{"formula": "Pt2Si", "sg": "I4/mmm", "case": "0.2 at.% excess Pt", "xc": "RPBE + dilute-defect thermodynamics", "remark": "the same calculation in r2SCAN missed its lab check on diffusion in compounds", "effective activation energy at 300 °C of diffusion by the Pt vacancy, formation plus migration (along c) [eV]": 3.14, "effective activation energy at 300 °C of diffusion by the Pt interstitial, formation plus migration (along c) [eV]": 2.85}
{"formula": "amorphous InGaZnO4 (cooled at 3 K/ps)", "case": "Ga atom (bonded to 4 O; 3.52 Å from the defect) at interstitial H (charge -1; as H on metal; nearest metals Zn at 1.7 Å, In at 2.0 Å, Ga at 2.4 Å, Zn at 3.0 Å and Ga at 3.1 Å)", "xc": "DFT-r2SCAN", "remark": "not checked against measurements; a learned potential made the glass; usually not the lowest form at this charge; without the cell's charged background, about 0.2 eV higher per unit of positive charge; with the core hole its sign may differ", "initial-state Ga 1s binding-energy shift (relative to its element's mean in the defect-free film) [eV]": -0.15, "initial-state Ga 1s binding-energy shift (relative to the same atom without the defect) [eV]": -0.19}
{"formula": "ion-pair production in the gas phase (e + SiClBrI → SiBrI⁺ + Cl⁻ + e)", "xc": "PBE0-D3(BJ)//ωB97X-D3(BJ)", "remark": "not checked against measurements", "thermochemical threshold energy at 0 K [eV]": 8.35}
{"formula": "gas-phase reaction [Ga(OMe)]2 → 2 Ga(OMe)", "xc": "ωB97M(2)//PBE0-D3(BJ)", "remark": "not checked against measurements", "dissociation enthalpy at 298 K [kJ/mol]": 123.7}